First-principles data

crystal, space group, system, theory, configurational energy relative to the ordered Cm structure containing 54% unlike pairs [meV/atom]
Hg2CdZn2Se2Te3, P1, "P1 site ordering, fraction of unlike pairs = 54%", Stillinger-Weber (force field), 1.032